1. gaseous WF2(NH2)⁺, triplet, cation of: amidodifluorotungsten: ωB97X-D3(BJ) (remark: a ground state's spin is unsure) W Hirshfeld charge 1.09 e, Hirshfeld charge q(F) per atom -0.11 e, net Hirshfeld charge on the amido (NH2) group 0.13 e, Hirshfeld spin population on the W atom 1.89, Hirshfeld spin population per F atom 0.02, amido ligand spin population (Hirshfeld) 0.08
2. the reaction (Cp)* → cyclo[CCHCHCHCH]* + H* on Al/Sc-terminated Al3Sc(111): harmonic transition-state theory on r2SCAN+rVV10//rev-vdW-DF2 (remark: the same calculation in rev-vdW-DF2 missed its lab check on barriers) base-10 logarithm of the forward reaction rate constant in s⁻¹ at 200 °C -2.7, base-10 logarithm of the forward reaction rate constant in s⁻¹ at 300 °C 0.0, base-10 logarithm of the forward reaction rate constant in s⁻¹ at 400 °C 1.9, log10(k<sub>rev</sub>/s⁻¹) at 300 °C, per site at unit coverages -0.1
3. tetragonal rutile O<sub>2</sub>Sn, (Sb<sub>Sn</sub>–v<sub>O</sub>) defect complex, q = +1: r2SCAN (remark: such values missed their lab check, which had only other elements) Sn 3d binding energy shift relative to defect-free bulk in the initial-state approximation (single atom 2.6 Å from the defect centre) 0.82 eV, Sn 3d binding energy shift relative to defect-free bulk in the initial-state approximation (single atom 2.9 Å from the defect centre) 0.82 eV, Sn 3d binding energy shift relative to defect-free bulk in the initial-state approximation (single atom 4.1 Å from the defect centre) 0.30 eV
4. gas-phase ion-pair formation e⁻ + SiI(NMe2)2 → SiI(NMe2)⁺ + NMe2⁻ + e⁻: PBE0-D3(BJ)//ωB97X-D3(BJ) (remark: not checked against measurements) E<sub>th</sub> (thermochemical, 0 K) 9.75 eV